Computed values

Within r2SCAN meta-GGA, interstitial fluorine in amorphous gallium zinc oxide (Ga:Zn = 1:1) (q = -1, Zn–F–Zn bridging fluoride, bond lengths 1.94 and 1.99 Å) (remark: a learned potential made the glass) is found to have a highest harmonic frequency from a partial Hessian of the defect atoms only of 459 cm⁻¹ and a Bader charge q_Bader of that F of -0.80 e.
interstitial O in a non-crystalline In-Ga-Zn mixed oxide (In:Ga:Zn = 1:4:1 by moles of metal) (charge -2, as an oxide ion, with O bonded to Ga at 1.86 Å, Ga at 1.92 Å, In at 2.23 Å) was studied in r2SCAN meta-GGA (remark: a learned potential made the glass), where its highest harmonic frequency from a partial Hessian of the defect atoms only equals 597 cm⁻¹ and its Bader charge q_Bader of that O equals -1.32 e.
Within r2SCAN meta-GGA, interstitial O in a non-crystalline In-Ga-Zn mixed oxide (In:Ga:Zn = 2:1:2 by moles of metal) (charge -2, as an oxide ion, with O bonded to In at 1.99 Å, In at 2.13 Å, In at 2.14 Å, In at 2.29 Å) (remark: a learned potential made the glass) is found to have a highest harmonic frequency from a partial Hessian of the defect atoms only of 665 cm⁻¹ and a Bader charge q_Bader of that O of -1.28 e.
Within r2SCAN meta-GGA, interstitial F in a non-crystalline In-Ga-Zn mixed oxide (In:Ga:Zn = 4:2:3 by moles of metal) (total charge -1, fluoride configuration, first shell of F: Zn/In/In at 2.05/2.19/2.31 Å) (remark: a learned potential made the glass) is found to have a highest harmonic frequency from a partial Hessian of the defect atoms only of 383 cm⁻¹ and a Bader charge q_Bader of that F of -0.80 e.
Within r2SCAN meta-GGA, fluorine incorporated in place of oxygen in the amorphous InGaZnO4 network (at charge +1, the F a closed-shell fluoride ion bonded to Ga at 2.08 Å, Ga at 2.20 Å, In at 2.22 Å) (remark: a learned potential made the glass) is found to have a highest harmonic frequency from a partial Hessian of the defect atoms only of 356 cm⁻¹ and a Bader charge q_Bader of that F of -0.80 e.
interstitial oxygen in amorphous indium gallium oxide (In:Ga = 1:5) (charge -2, as an oxide ion, with O bonded to Ga at 1.95 Å, Ga at 1.97 Å, Ga at 1.98 Å, In at 2.19 Å) was studied in r2SCAN meta-GGA (remark: a learned potential made the glass), where its highest harmonic frequency from a partial Hessian of the defect atoms only equals 560 cm⁻¹ and its Bader charge q_Bader of that O equals -1.31 e.